First-principles data

| Crystal | Symmetry | Method | Result |
|---|---|---|---|
| K4GeO4 | P-1 | r²SCAN | elastic constant C11 64.1 GPa; elastic constant C12 25.2 GPa; elastic constant C13 31.2 GPa; elastic constant C22 67.3 GPa; elastic constant C23 35.7 GPa; elastic constant C33 56.3 GPa |
| rhombohedral Li4Ta3NbO12 | R3, No. 146 | r²SCAN | elastic constant C15 0.3 GPa |
| Y4CuGa3 | P4/mmm | r²SCAN | elastic constant C11 130 GPa; elastic constant C12 28.3 GPa; elastic constant C13 55.5 GPa; elastic constant C33 108 GPa; elastic constant C44 53.6 GPa; elastic constant C66 28.6 GPa |
| triclinic Ca6Co3RhO12 | P-1, No. 2 | r2SCAN+U | elastic constant C11 209 GPa; elastic constant C12 97.7 GPa; elastic constant C13 103 GPa; elastic constant C22 216 GPa; elastic constant C23 87.1 GPa; elastic constant C33 201 GPa |
| triclinic VN3S2Cl2 | P-1, No. 2 | r2SCAN+rVV10 | elastic constant C44 8.9 GPa; elastic constant C55 6.9 GPa; elastic constant C66 18.2 GPa; elastic constant C14 1.9 GPa; elastic constant C15 -1.4 GPa; elastic constant C16 3.1 GPa |
| hexagonal AlBC | P-6m2, No. 187 | r²SCAN | elastic constant C11 598 GPa; elastic constant C12 86.7 GPa; elastic constant C13 40.9 GPa; elastic constant C33 261 GPa; elastic constant C44 127 GPa |
| triclinic ScPSe2S2 | P-1, No. 2 | r2SCAN+rVV10 | elastic constant C24 -0.6 GPa; elastic constant C25 -0.2 GPa; elastic constant C26 2.2 GPa; elastic constant C34 4.6 GPa; elastic constant C35 -0.2 GPa; elastic constant C36 0.4 GPa |
| monoclinic V2WPt8 | C2/m, No. 12 | r²SCAN | elastic constant C46 5.1 GPa |
| Cu2NiO4 | I41/a | r2SCAN+U | elastic constant C16 21.5 GPa |
| YbCu4Ga8 | I4/mmm | r²SCAN | elastic constant C11 140 GPa; elastic constant C12 94.2 GPa; elastic constant C13 62.2 GPa; elastic constant C33 153 GPa; elastic constant C44 41.4 GPa; elastic constant C66 48.9 GPa |
| hexagonal La3Ir2In4 | P-6, No. 174 | r²SCAN | elastic constant C11 114 GPa; elastic constant C12 51.3 GPa; elastic constant C13 73.9 GPa; elastic constant C33 114 GPa; elastic constant C44 42.9 GPa |
| cubic AlHf4S8 | F-43m, No. 216 | r²SCAN | elastic constant C11 118 GPa; elastic constant C12 51.5 GPa; elastic constant C44 34.8 GPa |
| BaNiRu2O8 | C2/m | r2SCAN+U | elastic constant C46 -12.9 GPa |
| cubic TiRh6Ir | Fm-3m, No. 225 | r²SCAN | elastic constant C11 439 GPa; elastic constant C12 201 GPa; elastic constant C44 202 GPa |
| monoclinic MnV4O12 | C2, No. 5 | r2SCAN+U | elastic constant C46 2.9 GPa |
| monoclinic PdV2S5 | C2/m, No. 12 | r²SCAN | elastic constant C44 19.8 GPa; elastic constant C55 1.6 GPa; elastic constant C66 35.9 GPa; elastic constant C15 -4.9 GPa; elastic constant C25 -1.8 GPa; elastic constant C35 -1.4 GPa |
| orthorhombic BaMn2N3 | Cmcm, No. 63 | r²SCAN | elastic constant C11 112 GPa; elastic constant C12 45.3 GPa; elastic constant C13 0.1 GPa; elastic constant C22 79.3 GPa; elastic constant C23 23.9 GPa; elastic constant C33 186 GPa |
| rhombohedral Ag5In | R32, No. 155 | r²SCAN | elastic constant C11 139 GPa; elastic constant C12 88.0 GPa; elastic constant C13 67.0 GPa; elastic constant C33 158 GPa; elastic constant C44 21.4 GPa; elastic constant C14 0.3 GPa |
| monoclinic Ba3Sr2CaO6 | C2/m, No. 12 | r²SCAN | elastic constant C44 49.6 GPa; elastic constant C55 50.1 GPa; elastic constant C66 44.2 GPa; elastic constant C15 -3.6 GPa; elastic constant C25 3.6 GPa; elastic constant C35 0.0 GPa |
| triclinic K2PS5 | P-1, No. 2 | r2SCAN+rVV10 | elastic constant C45 -0.2 GPa; elastic constant C46 -2.0 GPa; elastic constant C56 0.0 GPa |
| BaMgSnTe3 | P21/m | r2SCAN+rVV10 | elastic constant C46 -1.8 GPa |
| monoclinic SrPt2S4 | P2_1/m, No. 11 | r²SCAN | elastic constant C11 85.9 GPa; elastic constant C12 47.7 GPa; elastic constant C13 45.9 GPa; elastic constant C22 115 GPa; elastic constant C23 36.7 GPa; elastic constant C33 70.6 GPa |
| Zr2In9 | P-3m1 | r²SCAN | elastic constant C11 111 GPa; elastic constant C12 52.7 GPa; elastic constant C13 43.9 GPa; elastic constant C33 73.9 GPa; elastic constant C44 26.4 GPa; elastic constant C14 3.8 GPa |
| monoclinic MnAu6In | C2/m, No. 12 | r²SCAN | elastic constant C46 -0.7 GPa |
| monoclinic Pd6AgAu | C2/m, No. 12 | r²SCAN | elastic constant C46 -1.0 GPa |
| C9H5BrO2 | P21 | r2SCAN+rVV10 | elastic constant C44 6.7 GPa; elastic constant C55 2.6 GPa; elastic constant C66 9.0 GPa; elastic constant C15 0.1 GPa; elastic constant C25 -0.5 GPa; elastic constant C35 1.9 GPa |
| cubic Ni-I boracite (Ni3B7O13I) | - | r2SCAN+U | elastic constant C11 342 GPa; elastic constant C12 86.1 GPa; elastic constant C44 84.5 GPa |
| monoclinic Ca2YWO6 | P2_1/c, No. 14 | r2SCAN+U | elastic constant C44 61.5 GPa; elastic constant C55 60.5 GPa; elastic constant C66 89.5 GPa; elastic constant C15 0.2 GPa; elastic constant C25 -2.7 GPa; elastic constant C35 -1.4 GPa |
| Mg8IrSn2 | Immm | r²SCAN | elastic constant C11 94.6 GPa; elastic constant C12 49.1 GPa; elastic constant C13 28.0 GPa; elastic constant C22 67.7 GPa; elastic constant C23 39.1 GPa; elastic constant C33 82.3 GPa |
| orthorhombic La6IrAg5 | Cmmm, No. 65 | r²SCAN | elastic constant C44 14.2 GPa; elastic constant C55 13.9 GPa; elastic constant C66 12.2 GPa |
| tetragonal Ce2N2Te | I4/mmm, No. 139 | r²SCAN | elastic constant C11 183 GPa; elastic constant C12 53.6 GPa; elastic constant C13 41.3 GPa; elastic constant C33 107 GPa; elastic constant C44 19.0 GPa; elastic constant C66 78.3 GPa |
| tetragonal La4CoAg3 | P4/mmm, No. 123 | r²SCAN | elastic constant C11 71.0 GPa; elastic constant C12 37.2 GPa; elastic constant C13 48.4 GPa; elastic constant C33 79.6 GPa; elastic constant C44 23.5 GPa; elastic constant C66 22.4 GPa |